Calculated properties

We ran r2SCAN on r2SCAN+rVV10 geometries on one Ne atom in Y2Si2O7 (amorphous) (remark: not checked against measurements; a learned potential made the glass) and found that its binding energy at the deepest site in the host (free gas as zero, negative if bound, median across 5 cells) is 0.11 eV.
We ran rev-vdW-DF2 on the band of the bend of OH bonded to Si (mixed with the Si-O stretch of OH bonded to Si; motion of the slab's own bonds; the higher in wavenumber of 2 such; 3 modes per cell) at the reacting site before the step O-SiMe3* + Si2Cl6 → O-Si(SiCl3)Cl2* + SiMe3Cl (earlier: SiMe3(NMe2) binds at O-H and loses NMe2 as HNMe2; SiCl3 = trichlorosilyl) on low-cristobalite SiO2(101) (single-silanol coverage: 4.9 nm⁻²) (simulation cell of 1.6 nm²) (remark: such values missed their lab check in r2SCAN+rVV10) and found that its intensity-weighted band center in the harmonic approximation is 973 cm⁻¹.
We ran r2SCAN on HSE06 geometries on a S substitutional on O (S_O) in m-ZrO2 (charge +3, spin 1/2, on the O site with 3 Zr at a mean 2.09 Å, about C1 symmetry, nucleus: O with 1 S at 1.64 Å and 3 Zr at 2.25 to 2.38 Å, 1.64 Å from the atom with the most spin) (remark: this charge is never the stable one) and found that its ¹⁷O NQCC is -8.01 MHz and its N↑ − N↓ in the atom's Voronoi cell is 0.105 electrons.
We ran ωB97M-V/C-PCM//B3LYP-D4 on Si(OSiH3)2(SiH3)-H + OH⁻ + N(CH3)4⁺ (aq), Si-H bond cleavage (Si native oxide cluster model) (3 extra explicit H2O, [preassociated etchant] = 1 M, associative mechanism) (remark: this method missed its lab check) and found that its Δ‡G at 25 °C (greatest increase from the reactants or any preceding local minimum) is 30.7 kJ/mol and its log10 k (Eyring, per bond, k in s⁻¹, 25 °C, 1 M preassociated etchant) is 7.4.
We ran rev-vdW-DF2//r2SCAN+rVV10 on the etch reaction LaCl3(s) + en(g) → LaCl3(en)(g) (en = ethylenediamine) of bulk LaCl3 (P63/m) (remark: only r2SCAN+rVV10 has a lab check's verdict) and found that its overall reaction energy, normalised to the number of atoms removed is 1.19 eV.
When V_O with added N near the a-HfO2/a-InGa3Zn2O8 interface (5.8 Å deep in a-HfO2, measured from interface 1) is calculated with TASK (remark: one site in one model; includes a wider rearrangement of the stack; the same calculation in HSE06 missed its lab check), the thermodynamic transition level ε(+5/+4) relative to the valence band maximum of amorphous InGa3Zn2O8 is 1.39 eV.
When Pt on Ge's site in rutile GeO2 (P42/mnm) (in its lowest form at each charge) is calculated with HSE06 (remark: the supercell may bias an open shell's anisotropy; it may have changed its form; not checked against measurements), the formation energy at +2% (001) biaxial strain relative to the unstrained crystal, charge state +1, Fermi level at the valence band maximum is -83 meV.
When the Ga–S complex (Ga_Si–S_Si) in diamond cubic Si (Fd-3m) (spin-polarized, total moment 0 μB at charge state +1 and 1 μB at charge state 0) is calculated with HSE06 (remark: such values missed their lab check), the reorganization energy in charge state +1, from the optimized geometry of charge state 0 is 0.04 eV, the Huang–Rhys factor in charge state +1, starting from the geometry of charge state 0 is 2.0, the effective phonon frequency ħΩ for charge state +1 in the +1/0 configuration coordinate diagram is 21 meV, the reorganization energy in charge state 0, from the optimized geometry of charge state +1 is 0.04 eV, the Huang–Rhys factor in charge state 0, starting from the geometry of charge state +1 is 1.8 and the effective phonon frequency ħΩ for charge state 0 in the +1/0 configuration coordinate diagram is 20 meV.
We ran r2SCAN + one-dimensional multiphonon theory with HSE06 coupling on Sc on Si's site next to vanadium (V, which isn't a vacancy) on Si's site in 4H-SiC (P63mc) (on the quasi-cubic site of Si and the quasi-cubic site of Si, net spin 1 μB at charge -1 and 2 μB at charge -2) (remark: the pair isn't bound at some charges; such values missed their lab check badly, and real capture can be far faster) and found that its direct MPE electron capture cross section at 300 K (initial charge -1) is 1.9e-18 cm².
We ran binary-encounter-Bethe (BEB) theory on Hartree-Fock orbitals with an ωB97M-V threshold on gaseous Cr(CO)4(PF3) (name: tetracarbonyl(trifluorophosphine)chromium) (remark: not checked against measurements) and found that its 10 eV total electron ionisation (EI) cross-section is 0.417 Å², its 12 eV total electron ionisation (EI) cross-section is 0.958 Å², its 15 eV total electron ionisation (EI) cross-section is 1.71 Å², its 20 eV total electron ionisation (EI) cross-section is 3.67 Å², its 30 eV total electron ionisation (EI) cross-section is 9.22 Å² and its 50 eV total electron ionisation (EI) cross-section is 15.2 Å².
We ran r2SCAN+rVV10 on MoS2 (P63/mmc) (2H polytype, in shear on (0001) along [1-100], other stresses relaxed) and found that its min. Mo-S distance at max. stress (neighbors defined at zero strain) is 2.4 angstrom and its d_max(Mo–S) at peak stress over pairs that are neighbors at zero strain is 2.41 angstrom.
When the product complex of the gas-phase ligand exchange Cu(iPr-amd) + SiCl4 → CuCl + SiCl3N(C(CH3)(NCH(CH3)2))(CH(CH3)2) (singlet; iPr-amd: N,N'-diisopropylacetamidinate) is calculated with ωB97M-V//ωB97X-D3(BJ) (remark: not checked against measurements), the H_rel (298 K, separated reactants as zero) is -208.0 kJ/mol.